When Ni12AlP3 (P4/mmm, tetragonal) (at a pressure of 3 GPa) is calculated with HSE06, the volume is 10 Å³ per atom.
When WRhNi2 (I4/mmm, tetragonal) ((100)-plane biaxial strain: -1.5%) is calculated with MACE-MPA-0 (machine-learned potential), the energy relative to the unstrained cell is 6.918 meV/atom and the mean in-plane stress, positive in tension is -5.899 GPa.
We ran PBEsol on UOsB4 (Cmmm, orthorhombic) (remark: doubtful: the average over energy may be far from the value at the Fermi level itself, and can even change the other way) and found that its density of states within about 0.4 eV of the Fermi level is 0.863 states/eV per atom.
We ran LDA (VWN) on TlGaCl6 (C2) and found that its electron effective mass is 0.71 electron masses.
We ran PBEsol+DMFT on PrNi5 (P6/mmm, hexagonal) (+2.4% biaxial strain in (0001), no Poisson relaxation) and found that its largest lasting moment of a d shell in the paramagnet is 0.189 μB, its largest instantaneous moment of a d shell is 1.032 μB and its mass enhancement of the quasiparticles is 1.832.
We ran PBEsol on Fe3CoPdMn (P3m1, trigonal) (at a pressure of 5 GPa) and found that its volume is 12 Å³ per atom.
When Na3CaYS4 (P-43m, cubic) (lattice fixed to that of Na3CaYSe4) is calculated with LDA, the theoretical band gap is 2.4 eV.
We ran r2SCAN+D3(BJ) on C22H12N2O2S (P-1, triclinic) (at a pressure of 1.5 GPa) and found that its lowest optical phonon at the zone centre (negative if imaginary) is 45.57 cm⁻¹.